Simulation summary

## a bilayer of H-WSeTe (Se-W-Te from the bottom) in AbA CaC stacking, sites lettered from the bottom, anions in capitals
rev-vdW-DF2 results
remark: not checked against measurements; sensitive to the choice of valence shells
total energy relative to the AbA BcB configuration: 8.62 meV per unit cell
perpendicular distance between facing atomic planes of neighbouring layers: 3.348 Å

## a bilayer of H-MoSeTe (Se-Mo-Te from the bottom) in AbA CaC stacking, sites lettered from the bottom, anions in capitals
LDA results
remark: not checked against measurements
total energy relative to the AbA BcB configuration: 12.23 meV per unit cell
perpendicular distance between facing atomic planes of neighbouring layers: 3.210 Å
potential step (top vacuum minus bottom vacuum): 1313.0 mV
interlayer shear mode of rigid layers: 17.1 cm-1
interlayer breathing frequency ωLB in the rigid-layer model: 27.7 cm-1

## a bilayer of MoSSe (Se-Mo-S from the bottom) on MoSSe (S-Mo-Se from the bottom) in AbA AbA stacking, at +4% biaxial strain, sites lettered from the bottom, anions in capitals
rev-vdW-DF2 results
remark: not checked against measurements; sensitive to the choice of valence shells
total energy relative to the AbA BcB configuration: 80.65 meV per unit cell
perpendicular distance between facing atomic planes of neighbouring layers: 3.800 Å